Calculations on LiCdInSe3 (Cm) (+2.4% biaxial strain in the (001) plane) with DFT (PBEsol) yield a lowest optical phonon at the zone centre (negative if imaginary) of 47.17 cm⁻¹.
With LAK, we obtain for Sc2N (P-3m1) (on the lattice of Sc2O) a density of states within about 0.2 eV of the Fermi level of 0.861 states/eV per atom and a mean Fermi velocity of 2.556 10⁵ m/s.
With DFT (PBEsol), we obtain for LaPdGaSi (R3m) (remark: without LO-TO splitting) a highest zone-center phonon frequency of 297 cm⁻¹.
With HLE16, we obtain for Zn4SiGeO8 (F-43m) a mean electronic relative permittivity of 3.348, a long-wavelength refractive index (mean over directions) of 1.830 and a birefringence (extraordinary less ordinary index) of 0.000.
With PBEsol+DMFT, we obtain for Fe3MnCo2 (Cmmm) a largest lasting moment of a d shell in the paramagnet of 0.937 μB, a largest instantaneous moment of a d shell of 2.276 μB and a mass enhancement of the quasiparticles of 2.072.
Calculations on Al4GeAs2Se (I-42m) with r2SCAN+D3(BJ)-ATM+SOC (remark: doubtful: it includes the strain energy of another functional's geometry) yield a formation energy of -0.5 eV per atom.
Calculations on VMo (Fd-3m) with PBEsol+DMFT yield a largest lasting moment of a d shell in the paramagnet of 0.191 μB, a largest instantaneous moment of a d shell of 1.875 μB and a mass enhancement of the quasiparticles of 1.209.
Calculations on Cs2PuBr3Cl3 (P1) with PBEsol+U yield a net magnetic moment of 0.4 μB per atom.